First-principles data

crystal  symmetry  system  theory  result
Ca2PtNi3  R-3m  Ba substituting for Ca, 1 in 8  r2SCAN  electronic density of states near the Fermi level (within about 0.4 eV) 0.725 states/eV per atom
Y4AsSe3  Pm-3m, #221  neutral As interstitial, 32-atom cell  r2SCAN  electronic density of states near the Fermi level (within about 0.4 eV) 0.365 states/eV per atom
Ca4Sr8Ba  I4/m, #87  -  PBEsol  electronic density of states near the Fermi level (within about 0.4 eV) 1.405 states/eV per atom; arithmetic mean of the Voigt and Reuss shear moduli 6.48 GPa; VRH-averaged elastic modulus E 16.75 GPa; elastic stiffness constant C11 18.12 GPa; elastic stiffness constant C12 10.55 GPa; elastic stiffness constant C13 11.84 GPa
GaPd2Mn  P4/mmm, #123  neutral vacant Mn site, 32-atom cell  HSE06  electronic density of states near the Fermi level (within about 0.4 eV) 0.264 states/eV per atom; near-EF spin polarization -9.68 %; total spin magnetic moment of the cell 32.98 Bohr magnetons; largest single-site spin moment (m_max) 4.432 Bohr magnetons